gas-phase reaction Al(CH2CHCH2)(N(CH3)2)2 → Al(N(CH3)2) + CH3N(CH3)CH2CHCH2; PBE0-D3(BJ); ν‡ (magnitude of the imaginary frequency) 497 1/cm; r(Al···C) of the scissile bond in the transition structure 2.46 Å; r(Al···N) of the scissile bond in the transition structure 1.911 Å; C-N bond length in the transition state (forming bond) 1.907 Å
gas-phase reaction InH2(iBu) → InH3 + Me2C=CH2; PBE0-D3(BJ); magnitude of the imaginary vibrational frequency at the first-order saddle point 851 1/cm; RTS(C-H) for bond breaking 1.687 Å; RTS(In-C) for bond breaking 2.337 Å; forming In-H bond length in the transition state 1.854 Å
gas-phase reaction Ru(hfac)3 + H2O → Ru(OH)(hfac)2 + Hhfac, hfac: hexafluoroacetylacetonato; PBE0-D3(BJ); magnitude of the imaginary vibrational frequency at the first-order saddle point 960 1/cm; RTS(O-H) for bond breaking 1.337 Å; RTS(Ru-O) for bond breaking 2.142 Å; forming O-H bond length in the transition state 1.132 Å; forming Ru-O bond length in the transition state 1.957 Å
gas-phase reaction NiHI → Ni + HI; PBE0-D3(BJ); magnitude of the imaginary vibrational frequency at the first-order saddle point 119 1/cm; RTS(Ni-H) for bond breaking 1.639 Å; RTS(Ni-I) for bond breaking 3.314 Å; forming I-H bond length in the transition state 1.775 Å
the gas-phase reaction Al(N(CH3)2)Br2 → AlHBr2 + CH3NCH2; PBE0-D3(BJ); ν‡ (magnitude of the imaginary frequency) 561 1/cm; r(C···H) of the scissile bond in the transition structure 1.778 Å; r(Al···N) of the scissile bond in the transition structure 1.933 Å; Al-H bond length in the transition state (forming bond) 1.689 Å
gas-phase reaction Al(CH3CH(CH2)CH3)I2 → AlHI2 + CH3C(CH2)CH3; PBE0-D3(BJ); ν‡ (magnitude of the imaginary frequency) 647 1/cm; r(C···H) of the scissile bond in the transition structure 1.741 Å; r(Al···C) of the scissile bond in the transition structure 2.05 Å; Al-H bond length in the transition state (forming bond) 1.649 Å
gas-phase reaction LaCp3 + NH3 → LaCp2(NH2) + CpH; PBE0-D3(BJ); magnitude of the imaginary vibrational frequency at the first-order saddle point 442 1/cm; RTS(N-H) for bond breaking 1.666 Å; RTS(La-C) for bond breaking 3.099 Å; forming C-H bond length in the transition state 1.230 Å; forming La-N bond length in the transition state 2.386 Å
gas-phase reaction AlH2(Me-amd) → AlH + HMe-amd, HMe-amd: N,N'-dimethylacetamidine, Me-amd: N,N'-dimethylacetamidinate; PBE0-D3(BJ) (remark: a bond opens before this saddle, over an unknown barrier); ν‡ (magnitude of the imaginary frequency) 1358 1/cm; r(Al···H) of the scissile bond in the transition structure 1.789 Å; r(Al···N) of the scissile bond in the transition structure 2.799 Å; N-H bond length in the transition state (forming bond) 1.412 Å
gas-phase reaction Se(NMe2)2 + H2O → Se(NMe2)(OH) + HNMe2; ωB97M-V; magnitude of the imaginary vibrational frequency at the first-order saddle point 156 1/cm; RTS(O-H) for bond breaking 2.111 Å; RTS(Se-N) for bond breaking 2.302 Å; forming N-H bond length in the transition state 1.020 Å; forming Se-O bond length in the transition state 2.065 Å
the gas-phase reaction Zn(OtBu)2 + H2S → Zn(OtBu)(SH) + tBuOH; PBE0-D3(BJ); magnitude of the imaginary vibrational frequency at the first-order saddle point 500 1/cm; RTS(S-H) for bond breaking 1.493 Å; RTS(Zn-O) for bond breaking 1.868 Å; forming O-H bond length in the transition state 1.420 Å; forming Zn-S bond length in the transition state 2.490 Å
the gas-phase reaction Ta(NtBu)(NEtMe)3 + SiH4 → Ta(NtBu)H(NEtMe)2 + SiH3(NEtMe); PBE0-D3(BJ); magnitude of the imaginary vibrational frequency at the first-order saddle point 199 1/cm; RTS(Si-H) for bond breaking 1.639 Å; RTS(Ta-N) for bond breaking 2.230 Å; forming Ta-H bond length in the transition state 2.012 Å; forming N-Si bond length in the transition state 1.967 Å
gas-phase reaction NiHCl → Ni + HCl; PBE0-D3(BJ); magnitude of the imaginary vibrational frequency at the first-order saddle point 508 1/cm; RTS(Ni-H) for bond breaking 1.546 Å; RTS(Ni-Cl) for bond breaking 2.294 Å; forming Cl-H bond length in the transition state 1.570 Å
gas-phase reaction Mo(OiPr)4 → MoH(OiPr)3 + Me2CO; PBE0-D3(BJ) (remark: a ground state's spin is unsure); magnitude of the imaginary vibrational frequency at the first-order saddle point 312 1/cm; RTS(C-H) for bond breaking 1.833 Å; RTS(Mo-O) for bond breaking 2.202 Å; forming Mo-H bond length in the transition state 1.735 Å
gas-phase reaction TaCl4(NHiPr) → TaHCl4 + HN=CMe2; PBE0-D3(BJ); magnitude of the imaginary vibrational frequency at the first-order saddle point 318 1/cm; RTS(C-H) for bond breaking 1.836 Å; RTS(Ta-N) for bond breaking 2.200 Å; forming Ta-H bond length in the transition state 1.815 Å
gas-phase reaction GaCl2(OMe) → GaHCl2 + HCHO; PBE0-D3(BJ); magnitude of the imaginary vibrational frequency at the first-order saddle point 439 1/cm; RTS(C-H) for bond breaking 1.781 Å; RTS(Ga-O) for bond breaking 2.019 Å; forming Ga-H bond length in the transition state 1.636 Å
gas-phase reaction cyclo[C(CH2CH3)(SiH3)CHCHCHCH] → cyclo[CH(CH2CH3)CHCHCHCH] + SiH2; PBE0-D3(BJ); ν‡ (magnitude of the imaginary frequency) 997 1/cm; r(Si···H) of the scissile bond in the transition structure 1.526 Å; r(Si···C) of the scissile bond in the transition structure 2.478 Å; C-H bond length in the transition state (forming bond) 1.545 Å